- cubic BaSnO3 (Pm-3m): DFT (PBEsol) bulk modulus 150 GPa; vs experiment: bulk modulus = 146 GPa (cubic, ceramic)
- ordered Ge0.75Si0.25O2 (P2/m): r2SCAN meta-GGA bulk modulus 266 GPa
- CrWPN (P3m1): PET-OMat-S (machine-learned potential) G_H 139.8 GPa, Hill Young's modulus E_H 348.8 GPa, elastic stiffness constant C11 356.5 GPa, elastic stiffness constant C12 118.9 GPa, elastic stiffness constant C13 171.9 GPa, elastic stiffness constant C33 475.2 GPa
- ordered Sn0.25Ge0.75 (P3m1): DFT (PBE) heat of formation 0.05 eV atom⁻¹
- ordered WHf0.5Ti0.5O4 (Cmm2): DFT (PBE) density of states within about 0.4 eV of the Fermi energy 0.420 states/eV per atom, enthalpy of mixing ΔH_mix from the P-421m end members WTiO4 and WHfO4 -1.983 meV/atom
- NiAs-type chromium antimonide, (11-20)-oriented surface, 8.0 Å thick layer: r2SCAN meta-GGA magnetization M 1.55 μB per atom
- Ta2NbN3 (R32), neutral Ta vacancy, 24-atom cell, from the pure elements: DFT (PBEsol) (remark: doubtful: it includes the strain energy of another functional's geometry) ΔE_f 3.95 eV
- ordered SnSe0.5S1.5 (P-3m1), 2D slab, 3 monolayers: PBE+D3(BJ) average electron effective mass 0.39 m0
- Ti2Hf2CN3 (R-3m), (11-20)-oriented surface, 7.8 Å thick layer: r2SCAN meta-GGA density of states within about 0.2 eV of the Fermi energy 0.447 states/eV per atom
- ZrHf2Si3N8 (P1), neutral Si-on-Hf antisite defect (site 1 of 2), 28-atom supercell, referenced to the pure elements: DFT (PBEsol) ΔE_f 2.29 eV
- ordered Ta0.5Nb0.5P (Cm), neutral vacant P site (site 6 of 6), 36-site supercell: r2SCAN+rVV10 density of states within about 0.4 eV of the Fermi energy 0.283 states/eV per atom
- intermetallic Fe2Ni (I4/mmm): DFT (PBE) volume per atom 11.4 Å³ per atom
- Na6SbBi (P-6m2), (11-20)-oriented surface, 13.6 Å thick layer: DFT (PBE) surface energy γ 0.35 J m⁻²
- TiRuO4 (titanium ruthenium oxide) (Cmmm), Ti-site In, on 1 of 4 sublattice sites: r2SCAN meta-GGA (remark: doubtful: it includes the strain energy of another functional's geometry) energy of substitution 5.09 eV
- Ru3Co2NiAl6 (P-3m1), (10-10) surface, 10.7 Å film: DFT (PBEsol) workfunction 4.59 eV
- CdMnCl4 (cadmium manganese chloride) (C2/m): LDA+U largest atomic spin magnetic moment 4.572 Bohr magnetons
- ZrO2 (Pca21), (100) surface, 10.5 Å film: DFT (PBEsol) EA 3.82 eV; vs experiment: ZrO2 (phase not stated): electron affinity = 2.5 eV
- SnTiSrBaO6 (I-4): DFT (PBEsol) heat of formation -2.78 eV atom⁻¹
- Cd6S5Se (P3m1), neutral vacant Cd site (site 4 of 6), 36-site supercell: r2SCAN meta-GGA mean radial displacement of the defect's first coordination shell (positive outward) -0.069 Å, maximum host-atom displacement Δr_max 0.128 Å
- ordered NiGe0.5Si0.5 (P21/m), (0 0 1)-oriented surface, 5.7 Å thick layer: r2SCAN meta-GGA surface energy γ 1.49 J m⁻²
- BaPb2As2O8 (P1): DFT (PBEsol) computed electronic band gap 3.17 eV
- MgSn3O4 (magnesium tin oxide) (Cm), 2D slab, 1 monolayer: PBE+D3(BJ) heat of formation -1.39 eV atom⁻¹
- In2PSb (P3m1), Ge substituting for Sb, 1 in 9: PET-OMat-S (machine-learned potential) energy of substitution 0.56 eV
- low cristobalite (silica), (1 0 0)-oriented surface, 7.6 Å thick layer: r2SCAN meta-GGA surface energy γ 0.65 J m⁻²; vs experiment: SiO2 (phase not stated): mean surface energy = 0.2577 J/m² (powder, filler surface in air, sum of dispersion and polar components, gravimetric wetting measurement)